Within DFT-PBEsol, LaCuGa2Al4 (P4/mmm, #123) is found to have an electron-phonon resistivity at 300 K of 20.9 μΩ cm.

HfZrMn4 (F-43m, #216) was studied in DFT-HSE06 (remark: doubtful), where its lowest optical phonon frequency at Γ (imaginary shown as negative) equals 98.82 cm⁻¹.

In4Al2PAs5 (P3m1) was studied in DFT-PBEsol, where its elastic modulus C33 equals 126.1 GPa, its elastic modulus C44 equals 24.34 GPa, its Hill-averaged Poisson ratio equals 0.293, its Vickers hardness HV from an empirical formula equals 4.515 GPa, its isotropic aggregate VP equals 4.554 km s⁻¹ and its aggregate shear-wave velocity VS equals 2.465 km s⁻¹.

Within PET-OMAD-S (machine-learned potential), MoTaW4 (Cmmm, #65) is found to have a Voigt–Reuss–Hill shear modulus of 103.4 GPa, a Young's modulus (Voigt–Reuss–Hill average) of 274.9 GPa, a Hill-averaged Poisson ratio of 0.330, an isotropic aggregate VP of 4.807 km s⁻¹, an aggregate shear-wave velocity VS of 2.424 km s⁻¹ and a θD^el of 321.6 K.

Within HISS, LuCo2Ge2 (I4/mmm, #139) (+3% uniaxial strain along [001]) is found to have an average volume per atom of 15.0 Å3/atom.

MgAsO3 (R-3, #148) was studied in DFT-r2SCAN (remark: doubtful: two programs disagree under PBEsol), where its lowest optical phonon frequency at Γ (imaginary shown as negative) equals -88.18 cm⁻¹.

Within r2SCAN+D3(BJ), Lu2PbCl2 (R-3m, #166) is found to have a lowest optical phonon frequency at Γ (imaginary shown as negative) of 72.88 cm⁻¹.

In the lab, unstrained FeTe (P4/nmm) shows an ordered moment of 2 μB (for Fe, approximate value, slight excess Fe, neutron diffraction). Within PBEsol+SOC, FeTe (P63/mmc, #194) (on the lattice of PdTe) is found to have a mean density of states in a window of roughly ±0.2 eV centred on EF of 1.547 states/eV per atom, a highest spin moment of any atom of 2.468 μ_B and a largest magnitude of the atomic orbital moment μL of 0.102 μ_B.

Within DFT-PBEsol, InGaF6 (R-3, #148) is found to have a CBM effective mass of 0.50 m_e.

Lu2SiS (R-3m, #166) was studied in DFT-r2SCAN, where its calculated bandgap equals 0.00 eV.

IrNiCu (I4mm) (at 10 GPa) was studied in DFT (LDA), where its lowest optical phonon frequency at Γ (imaginary shown as negative) equals 159.0 cm⁻¹.

Sn2PtS3Se3 (P3m1) was studied in r2SCAN+D3(BJ), where its a equals 3.702 Å, its lattice constant c equals 17.44 Å, its D_calc equals 6.141 g/cm3, its mean distance to the closest neighbouring atom equals 2.562 Å, its minimum distance from S to its nearest neighbors equals 2.436 Å and its longest S–neighbour distance in the first coordination sphere equals 2.585 Å.

LiFeSeS (I212121, #24) was studied in AM05 (remark: not the ground state; doubtful), where its mean density of states in a window of roughly ±0.2 eV centred on EF equals 0.797 states/eV per atom.

BAl3P3As (P3m1, #156) was studied in DFT-r2SCAN, where its average volume per atom equals 19.0 Å3/atom.

Within DFT-r2SCAN, Sn3Si6C (Imm2, #44) (+3% biaxial strain in the (001) plane) is found to have a lowest optical phonon frequency at Γ (imaginary shown as negative) of -176.0 cm⁻¹.

Within HISS, Sn5SSe3Te (I4mm, #107) is found to have a calculated bandgap of 0.31 eV.